Calculations on AtTeY (space group Pmmn, No. 59) with r2SCAN+rVV10 yield a theoretical direct gap E<sub>g</sub>^dir of 1.66 eV, a theoretical fundamental gap including spin–orbit effects of 1.07 eV and a theoretical lowest direct bandgap including spin-orbit interaction of 1.13 eV.